Calculated properties

CaCoGe (P4/nmm, tetragonal); SevenNet-l3i5 (machine-learned potential) (remark: doubtful: it relaxed to a cell whose proportions differ from the given one's by over 8%); isotropic shear modulus μ (Hill approximation): 19.09 GPa; Young's modulus E in the Hill approximation: 46.52 GPa; c11: 98.87 GPa; c12: 30.38 GPa; c13: 17.78 GPa; c33: 16.66 GPa
IrAlO₄ (Pmmm, orthorhombic), Pmmm order with 50% unlike pairs; r²SCAN; atomic volume: 10 Å^3/atom
Sr₂Co₄CuSb₃ (P4̄m2, tetragonal); SevenNet-l3i5 (machine-learned potential); c44: 27.52 GPa; Poisson's ratio (Voigt–Reuss–Hill average): 0.358; longitudinal sound speed in the polycrystalline material: 3.852 km s⁻¹; isotropic aggregate VS: 1.811 km s⁻¹; θD from elastic constants: 225.4 K
RhCo₅Ir₃ (Imm2, orthorhombic); GGA-PBEsol (remark: doubtful); density of states within about 0.2 eV of the Fermi energy: 1.349 states/eV per atom; electron spin polarization in an energy window around EF: 0.07 %; maximum site-projected spin moment: 0.952 μB
MoSi2-type Cr₂Al, at 2 GPa; r²SCAN; density of states within about 0.2 eV of the Fermi energy: 0.778 states/eV per atom; mean Fermi velocity ⟨vF⟩: 3.028 10⁵ m/s
In₂TeSe (Fmmm, orthorhombic), -2.25% biaxial strain in the (010) plane, other dimensions held; GGA-PBEsol; total energy per atom referenced to zero strain: 7.648 meV atom⁻¹; average in-plane stress (tensile positive): -1.829 GPa
TiV2W (Immm), -1% biaxial strain in the (100) plane; HSE12s; density of states within about 0.2 eV of the Fermi energy: 1.092 states/eV per atom; mean Fermi velocity ⟨vF⟩: 3.513 10⁵ m/s; total energy per atom referenced to zero strain: 2.552 meV atom⁻¹; average in-plane stress (tensile positive): -2.274 GPa
Mg2CuInSe4 (P1), P1 order with 50% unlike pairs; r²SCAN; E_form: -1.0 eV/atom